Simulation summary

Co, (0001) film, about 12 Å thick, with Ir for the outermost Co
functional: PBEsol
computed energy gap: 0.00 eV